Task: estimate the r2SCAN result for tetragonal VRh3Ga2(110) surface [P4/mmm, No. 123] (6.0 Å thick layer).
Answer: mean distance to the nearest neighbour 2.540 Å, distance between the film's outermost nuclei 4.505 Å and shortest distance between two atoms 2.450 Å

Task: estimate the LDA result for Bi substituting for Si (site 1 of 3) in rhombohedral PtNi2Si3 [R3m, No. 160] (1 of 12 replaced) (remark: doubtful: it includes the strain energy of another functional's geometry).
Answer: substitution energy 1.69 eV

Q: What does r2SCAN give for rhombohedral ScInS2(11-20) surface [R-3m, No. 166] (3.7 Å thick layer)?
A: The ionization energy is 5.74 eV.

Q: What does r2SCAN give for tetragonal Sc2InN3 [I4/mmm, No. 139] (remark: doubtful: two programs disagree under PBEsol)?
A: The hole mass (harmonic mean over directions) is 0.495 m_e.

Q: What does r2SCAN give for tetragonal ordered GaP0.75Sb0.25(100) surface [I-42m, No. 121] (8.4 Å thick layer) (remark: doubtful: it includes the strain energy of another functional's geometry)?
A: The surface energy is 1.11 J/m2.

Task: estimate the r²SCAN+rVV10 result for the (11-20) surface of CrRh3 [P-6m2] (6.6 Å film) (remark: doubtful).
Answer: density of states within about 0.2 eV of the Fermi level 1.270 states/eV per atom, spin polarisation near the Fermi level 38.92 % and largest spin moment on one atom 3.707 μB

Task: estimate the SG4 result for hexagonal CaYS2(11-20) surface [P63/mmc, No. 194] (9.7 Å thick layer) (remark: doubtful: it includes the strain energy of another functional's geometry).
Answer: surface energy 1.04 J/m2

Task: estimate the r2SCAN result for S substituting for O (site 3 of 4) in triclinic Na2H2Ni3P2O10 [P-1, No. 2] (1 of 20 replaced).
Answer: net spin moment of the cell 12 μB and largest spin moment on one atom 1.693 μB

Task: estimate the GAM result for trigonal RbMnVBr6(11-20) surface [P312, No. 149] (13.3 Å thick layer) (remark: doubtful: it includes the strain energy of another functional's geometry).
Answer: surface energy 0.06 J/m2

Task: estimate the HSE06 result for a neutral vacancy on the Pd sublattice (site 2 of 7) in monoclinic Pd11In5 [P2/m, No. 10] (supercell of 32 atoms, under indium-rich conditions) (remark: doubtful: it includes the strain energy of another functional's geometry).
Answer: formation energy 0.51 eV

Task: estimate the PET-OMat-S (machine-learned potential) result for tetragonal CoAu8(100) surface [I4/mmm, No. 139] (13.0 Å thick layer) (remark: not the ground state).
Answer: surface energy 0.92 J/m2

Q: What does HSE06 give for Ni substituting for Cu in Y2PdCuAl4 [Amm2] (1 in 4)?
A: The substitution energy is -0.74 eV.

Task: estimate the HSE06 result for Ti3Ru2Cu [P4/mmm] (remark: doubtful: it includes the strain energy of another functional's geometry).
Answer: formation energy -0.65 eV/atom

Q: What does PBEsol give for perovskite CaNbO3(100) surface (8.5 Å thick layer)?
A: The work function is 2.97 eV.

Q: What does LDA give for the (10-10) surface of In3Se [R-3m] (4.5 Å film)?
A: The density of states within about 0.2 eV of the Fermi level is 0.285 states/eV per atom.

Q: What does r2SCAN give for tetragonal Co8Al(110) surface [I4/mmm, No. 139] (10.5 Å thick layer)?
A: The work function is 4.36 eV.